decomposition of surface-bound (CH₃)₂NNH₂ to surface-bound CH₃N(CH₂)NH₂ and H on Mo(110) with 10.7 coadsorbed O atoms per nm², 1.12 nm² cell by harmonic transition-state theory on rev-vdW-DF2 (remark: this method missed its lab check on clean surfaces' barriers; the layer has a lower arrangement that the search missed; the barrier may be too high, as the path starts above the reactants' lowest state; the layer rearranges into a higher form than its reference, and a lower one may exist; any barrier to entering the layer is left out; may be too fast, as any rise to the separated fragments isn't counted) → log₁₀ of the reaction probability per gas-surface collision at 300 °C, without blocking by the layer -2.2
reaction CoCp2* → Co(cyclo[CCHCHCHCH])(Cp)* + H* on Co/Si-terminated CoSi(100) precovered with 3.8 I per nm², 1.56 nm² cell by harmonic transition-state theory on RPBE//rev-vdW-DF2 (remark: the search may have missed a lower arrangement of the layer; any barrier to entering the layer is left out; may be too fast, as any rise to the separated fragments isn't counted) → log₁₀ of the reaction probability per gas-surface collision at 300 °C, without blocking by the layer -4.7
reaction Al(CH₃)₂Cl* → Al(CH₃)Cl* + CH₃* on Al/Rh-terminated RhAl(110) precovered with 3.0 PF₃ per nm², 1.01 nm² cell by harmonic transition-state theory on RPBE//rev-vdW-DF2 (remark: may be too fast, as any rise to the separated fragments isn't counted) → log₁₀ of the reaction probability per gas-surface collision at 300 °C, without blocking by the layer -9.3
RuOF₄* → RuOF₃* + F* on Ru(0001) precovered with 5.9 CH₃/nm², 1.02 nm² cell by harmonic transition-state theory on RPBE//rev-vdW-DF2 (remark: the saddle has no imaginary mode on a rigid slab; any barrier to entering the layer is left out; may be too fast, as any rise to the separated fragments isn't counted) → log₁₀ of the reaction probability per gas-surface collision at 300 °C, without blocking by the layer 0.0
reaction TiCpCl3* → Ti(cyclo[CCHCHCHCH])Cl3* + H* on Al-terminated γ-TiAl(110) precovered with 17.5 Al per nm², 1.37 nm² cell by harmonic transition-state theory on r2SCAN+rVV10//rev-vdW-DF2 (remark: the same calculation in rev-vdW-DF2 missed its lab check on clean surfaces' barriers; the barrier may be too low, as DFT didn't follow the whole path; the saddle is mainly another motion than the bond's breaking; the slab's lower magnetic state isn't used; may be too fast, as any rise to the separated fragments isn't counted) → log10 of the fraction of gas-phase collisions with the surface that lead to reaction at 300 °C -5.3
surface reaction N₂H₄(ads) → 2 NH₂(ads) on Ir(211) with CH₂CHCH₂ preadsorbed at a coverage of 1.8 nm⁻², 1.09 nm² cell by harmonic transition-state theory on rev-vdW-DF2 (remark: this method missed its lab check on clean surfaces' barriers; any barrier to entering the layer is left out) → log₁₀ of the reaction probability per gas-surface collision at 300 °C, without blocking by the layer 0.0
bond cleavage in BH₃* to yield BH₂* and H* on Rh(211) with an acetylacetonate adlayer of 1.7 ligands nm⁻², 1.78 nm² cell, acac: acetylacetonate by harmonic transition-state theory on optB88-vdW//rev-vdW-DF2 (remark: the same calculation in rev-vdW-DF2 missed its lab check on clean surfaces' barriers; any barrier to entering the layer is left out) → log₁₀ of the reaction probability per gas-surface collision at 300 °C, without blocking by the layer 0.0
elementary step RuCl₄* → RuCl₃* + Cl* on RuSi(110) (CsCl structure, Ru/Si termination) precovered with 4.1 I nm⁻², 0.97 nm² cell by harmonic transition-state theory on RPBE//rev-vdW-DF2 (remark: the saddle has no imaginary mode on a rigid slab; the layer rearranges into a higher form than its reference, and a lower one may exist; may be too fast, as any rise to the separated fragments isn't counted) → log₁₀ of the reaction probability per gas-surface collision at 300 °C, without blocking by the layer -8.4